{"compound": "PdCuGaO4", "space_group": "Imma", "system": "neutral Cu vacancy, 28-atom cell, from the pure elements", "method": "SevenNet-0+D3(BJ) (machine-learned potential)", "E_f [eV]": 1.4}